formula  symmetry  system  functional  remark  computed energy band gap [eV]  experimental value
Ca6SnSiO2  P4/mmm  P4/mmm ordering, 33% unlike pairs  LAK  doubtful: the gap is so narrow that the bands may be crossed or inverted  0.14  -
Al7N3Sb2As2  P1  on the lattice of Ga7N3Sb2As2  DFT (r2SCAN)  -  1.03  -
Ba3Zn2Pb2Si2  Cm  -  DFT (r2SCAN)  -  0.00  -
Sb4S3Se2Te  P3m1  -  evGW0@r2SCAN  -  0.72  -
InAl4PSb4  I-4  -  DFT (r2SCAN)  -  1.49  -
Sc5Ge3  P63/mcm  under uniaxial strain of +2.4% in the [1-100] direction, other dimensions fixed  hybrid DFT (HSE06)  -  0.00  -
W5Se6Te4  P-3m1  at the lattice parameters of Pt5Se6Te4  DFT (r2SCAN)  -  0.00  -
SiGe  P-3m1  -  evGW@r2SCAN  -  1.09  Si0.5Ge0.5 (alloy, amorphous): optical gap = 1.43 eV (film, hydrogenated a-Si,Ge:H, about 50 at.% Ge, magnetron sputtered, Tauc plot)
CrPt2Ag  P4/mmm  -  DFT (LDA)  -  0.00  -
ReW3Se7Te  P3m1  -  HSE06+D3(BJ)  -  0.00  -
InGa3Tl4Se8  P3m1  -  r2SCAN0  -  1.14  -
Y5Ti3N8  R-3m  +1.6% [1-100] uniaxial strain  DFT (LDA)  -  0.00  -
Cu2FeSiS4  Pmn21  moments aligned ↑↑↓↓  TM  -  0.50  -
C7H3ClN2O2  P-1  +0.8% [010] uniaxial strain  HSE06+D3  -  3.86  -
Li2BeSiTe4  P1  -  hybrid DFT (HSE06)  -  1.19  -
Ta2W3Co4  P-3m1  on the lattice of Ta2W3Mo4  DFT-PBEsol  -  0.00  -